[DFT (LDA)] Ge3Se4 [C2/m], (110) surface, 7.1 Å film (remark: doubtful: it includes the strain energy of another functional's geometry): γ_surf = 0.40 J/m2
[MACE-MPA-0 (machine-learned potential)] CuIrS2 [P2/m], (100) surface, 5.9 Å film: γ_surf = 0.93 J/m2
[EAM (force field)] Ag2Pd (001) surface [#62], film thickness 4.5 Å: γ_surf = 1.13 J/m2
[DFT-HSE06] CrV2Ti (110) surface [#123], film thickness 4.1 Å (remark: doubtful: it includes the strain energy of another functional's geometry): γ_surf = 2.37 J/m2
[r²SCAN+SOC] Zn2BaSb2 (100) surface [#129], film thickness 7.6 Å (remark: doubtful: it includes the strain energy of another functional's geometry): γ_surf = 0.42 J/m2
[PET-OMAD-S (machine-learned potential)] HfWO4 [I41md], (110) surface, 7.2 Å film: γ_surf = 1.30 J/m2
[BLYP] Cd3Ni (111) surface [#221], film thickness 9.5 Å (remark: doubtful: it includes the strain energy of another functional's geometry): γ_surf = 0.20 J/m2
[DFT-PBEsol] MgScHf [P4/nmm], (100) surface, 9.5 Å film: γ_surf = 1.45 J/m2
[r²SCAN+rVV10] AgNi2Zr2 (101) surface [#127], film thickness 8.9 Å: γ_surf = 2.25 J/m2
[DFT-PBEsol] Cu2Pt (11-20) surface [#164], film thickness 4.0 Å: γ_surf = 2.15 J/m2
[DFT-HSE06] ordered Ta0.5Nb0.5Mo (010) surface [#35], film thickness 11.4 Å (remark: doubtful: it includes the strain energy of another functional's geometry): γ_surf = 2.81 J/m2
[SevenNet-l3i5 (machine-learned potential)] PaO2 [Fm-3m], (111) surface, 12.5 Å film: γ_surf = 0.89 J/m2
[MACE-MPA-0 (machine-learned potential)] ZnK4Sb2 (11-20) surface [#166], film thickness 5.9 Å: γ_surf = 0.20 J/m2
[SCAN+rVV10] barium chromate (110) surface [#141], film thickness 8.3 Å (remark: doubtful: it includes the strain energy of another functional's geometry): γ_surf = 0.47 J/m2
[DFT-HSE06] Mg2Pd3Sb [P-3m1], (11-20) surface, 6.8 Å film (remark: doubtful: it includes the strain energy of another functional's geometry): γ_surf = 0.93 J/m2
[MACE-MPA-0 (machine-learned potential)] Heusler AlFe2Ti (110) surface, film thickness 4.1 Å: γ_surf = 2.21 J/m2
[r²SCAN+SOC] Tl2BeGeTe4 (001) surface [#121], film thickness 9.8 Å (remark: doubtful: it includes the strain energy of another functional's geometry): γ_surf = 0.52 J/m2
[DFT-PBEsol] CuSrGe (110) surface [#109], film thickness 12.1 Å: γ_surf = 0.91 J/m2
[DFT-HSE06] AgBi2Se3Cl [P21/m], (010) surface, 6.1 Å film (remark: doubtful: it includes the strain energy of another functional's geometry): γ_surf = 0.38 J/m2
[DFT-r2SCAN] Cs4RuO4 [I4/m], (100) surface, 17.0 Å film (remark: not the ground state): γ_surf = 0.38 J/m2
[DFT-r2SCAN] ordered Hg0.5Zn0.5S (010) surface [#8], film thickness 9.8 Å: γ_surf = 0.36 J/m2
[DFT-PBEsol] In4AuIrSr2 (010) surface [#38], film thickness 9.0 Å: γ_surf = 0.97 J/m2
[DFT-HSE06] CuAu2Ta (110) surface [#99], film thickness 8.1 Å (remark: doubtful: it includes the strain energy of another functional's geometry): γ_surf = 1.63 J/m2
[HISS] Ga2SiSe (110) surface [#122], film thickness 4.0 Å (remark: doubtful: it includes the strain energy of another functional's geometry): γ_surf = 0.60 J/m2